Simulation summary

compound & system & method & remark & result \\
\hline
a free-standing (100) film of 6 cation layers cut from polar orthorhombic (Pca21) ZrO2 & polar axis c, at +3% biaxial strain, bare & HSE06 on r²SCAN+rVV10 geometries & not checked against measurements & energy of the bulk counterpart under the same strain above the strain-free bulk P21/c phase 153.9 meV per cation \\
gas-phase dissociative electron attachment e⁻ + SnH2(OMe) → SnH2⁻ + OCH3 & - & r²SCAN-D4//ωB97X-D3(BJ) & not checked against measurements & 0 K thermochemical threshold energy 0.85 eV \\
pseudomorphic Ta overlayer on TiN(111) with a complete O layer occupying the next N lattice sites & - & r²SCAN+rVV10 & - & ε2 (ε1 ≥ ε2, tensile positive), principal misfit strain vs its own bcc (110) -9.3 %; major principal misfit strain vs its own bcc (110) (positive = tensile) 11.1 %; ε∥ relative to fcc (111) at the same atomic volume (+ tensile, − compressive) 1.8 % \\
the aqueous cleavage of the Si-O bond of Si(CH3)3-OSiH3 (a cluster model of a low-k organosilicate) by H2O2 (keeping its O-O bond) & 3 further explicit waters, etchant at 1 mol/L, associative path & ωB97M-V/C-PCM//B3LYP-D4 & this method missed its lab check; in ωB97M-V/SMD it lies below a neighboring minimum, so is no barrier from that side & free energy of activation from the separated reactants to the first transition state at 25 °C (Si–O bond formation with 2 hydrogen transfers) 147.7 kJ mol⁻¹; Gibbs free energy ΔG at 25 °C of the second transition state, involving cleavage of the Si–O bond and 2 hydrogen transfers, referenced to infinitely separated reactants 145.9 kJ mol⁻¹ \\